Computed values

crystal; space group; method; remark; ΔHf [eV/atom]
Al₂BaPt; R3̄m; MS2; doubtful: it includes the strain energy of another functional's geometry; -0.67
TiHfSSe3; P3m1; r²SCAN+rVV10; -; -1.50
K₂NaSb; F4̄3m; DFT-PBEsol; -; -0.40
cubic perovskite O₃SrW; -; DFT-PBEsol; -; -2.46
AuNa₃S₂; R3̄c; DFT-PBEsol; -; -0.89
Cd₃MnSe₄; R3m; r²SCAN+rVV10; not the ground state; -0.76
Ti3TeO5; P31m; r²SCAN+D3(BJ); -; -2.74
HfTiB4; Immm; r²SCAN+D3(BJ)-ATM+SOC; -; -1.09